DFT results

At the phonons at Γ and the response to a field (r²SCAN+rVV10) level, PbLa2Te4 (C2/m) shows a zero-frequency dielectric constant ε(0) given to AMSET of 23.5 and an effective polar-optical-phonon (POP) energy of 16 meV. At the phonons at Γ and the response to a field (r²SCAN) level, ZnIn2GeN4 (Pmn21) (temperature: 600, bands: hse06, carriers: electrons, doping: 19) shows a zero-frequency dielectric constant ε(0) given to AMSET of 11.9 and an effective polar-optical-phonon (POP) energy of 72 meV. At the phonons at Γ and the response to a field (r²SCAN+rVV10) level, BaSn2S3 (P2_1/m) shows a zero-frequency dielectric constant ε(0) given to AMSET of 20.7 and an effective polar-optical-phonon (POP) energy of 25 meV. According to phonons at Γ and the response to a field (r²SCAN), CdBeTe2 (I-42d) has a zero-frequency dielectric constant ε(0) given to AMSET of 10.0 and an effective polar-optical-phonon (POP) energy of 23 meV. At the phonons at Γ and the response to a field (r²SCAN) level, AgCuInGaTe4 (I-4) shows a zero-frequency dielectric constant ε(0) given to AMSET of 13.3 and an effective polar-optical-phonon (POP) energy of 21 meV. According to phonons at Γ and the response to a field (r²SCAN), columbite-type CdV2O6 has a zero-frequency dielectric constant ε(0) given to AMSET of 23.2 and an effective polar-optical-phonon (POP) energy of 63 meV. According to phonons at Γ and the response to a field (r²SCAN), ordered AgGa0.5Al0.5Se2 (I-4) has a zero-frequency dielectric constant ε(0) given to AMSET of 9.4 and an effective polar-optical-phonon (POP) energy of 27 meV. According to phonons at Γ and the response to a field (r²SCAN+rVV10), ordered AgInTe1.5S0.5 (C2) (temperature: 600, bands: hse06, carriers: electrons, doping: 19) has a zero-frequency dielectric constant ε(0) given to AMSET of 11.9 and an effective polar-optical-phonon (POP) energy of 20 meV. At the phonons at Γ and the response to a field (r²SCAN+rVV10) level, Cd3Te2Se (Cc) shows a zero-frequency dielectric constant ε(0) given to AMSET of 10.4 and an effective polar-optical-phonon (POP) energy of 22 meV. At the phonons at Γ and the response to a field (r²SCAN+rVV10) level, stannite Cu2ZnSiTe4 (I-42m) shows a zero-frequency dielectric constant ε(0) given to AMSET of 12.7 and an effective polar-optical-phonon (POP) energy of 25 meV. At the phonons at Γ and the response to a field (r²SCAN) level, orthorhombic MgSiN2 shows a zero-frequency dielectric constant ε(0) given to AMSET of 8.3 and an effective polar-optical-phonon (POP) energy of 101 meV. According to phonons at Γ and the response to a field (r²SCAN+rVV10), Ag2SiTe2Se (Cmc2_1) (temperature: 300, bands: hse06, carriers: holes, doping: 19) has a zero-frequency dielectric constant ε(0) given to AMSET of 12.2 and an effective polar-optical-phonon (POP) energy of 20 meV. At the phonons at Γ and the response to a field (r²SCAN+rVV10) level, BaIn2Te4 (Cccm) shows a zero-frequency dielectric constant ε(0) given to AMSET of 11.3 and an effective polar-optical-phonon (POP) energy of 17 meV. According to phonons at Γ and the response to a field (r²SCAN+rVV10), ordered Hg0.5Zn0.5Se0.5S0.5 (R3m) has a zero-frequency dielectric constant ε(0) given to AMSET of 14.2 and an effective polar-optical-phonon (POP) energy of 22 meV. At the phonons at Γ and the response to a field (r²SCAN) level, LuZnPO (R-3m) shows a zero-frequency dielectric constant ε(0) given to AMSET of 18.3 and an effective polar-optical-phonon (POP) energy of 45 meV. According to phonons at Γ and the response to a field (r²SCAN), MgHgTe2 (R3m) has a zero-frequency dielectric constant ε(0) given to AMSET of 13.7 and an effective polar-optical-phonon (POP) energy of 15 meV. According to phonons at Γ and the response to a field (r²SCAN), SrB2O4 (Pbcn) has a zero-frequency dielectric constant ε(0) given to AMSET of 6.3 and an effective polar-optical-phonon (POP) energy of 50 meV. At the phonons at Γ and the response to a field (r²SCAN+rVV10) level, BiGaSe3 (P2_1/m) shows a zero-frequency dielectric constant ε(0) given to AMSET of 18.6 and an effective polar-optical-phonon (POP) energy of 20 meV. According to phonons at Γ and the response to a field (r²SCAN), AlSiP (R3m) has a zero-frequency dielectric constant ε(0) given to AMSET of 10.5 and an effective polar-optical-phonon (POP) energy of 57 meV. According to phonons at Γ and the response to a field (r²SCAN+rVV10), InS (P63/mmc) has a zero-frequency dielectric constant ε(0) given to AMSET of 8.6 and an effective polar-optical-phonon (POP) energy of 38 meV. According to phonons at Γ and the response to a field (r²SCAN), HgZn2Se3 (Cc) has a zero-frequency dielectric constant ε(0) given to AMSET of 13.3 and an effective polar-optical-phonon (POP) energy of 19 meV. At the phonons at Γ and the response to a field (r²SCAN+rVV10) level, Sr2AuSb (Fm-3m) shows a zero-frequency dielectric constant ε(0) given to AMSET of 29.1 and an effective polar-optical-phonon (POP) energy of 17 meV. According to phonons at Γ and the response to a field (r²SCAN), ordered Mg0.8Zn0.2Se (Cmc2_1) (temperature: 900, bands: hse06, carriers: holes, doping: 19) has a zero-frequency dielectric constant ε(0) given to AMSET of 7.2 and an effective polar-optical-phonon (POP) energy of 39 meV. At the phonons at Γ and the response to a field (r²SCAN+rVV10) level, CaMgGeO4 olivine shows a zero-frequency dielectric constant ε(0) given to AMSET of 7.3 and an effective polar-optical-phonon (POP) energy of 68 meV.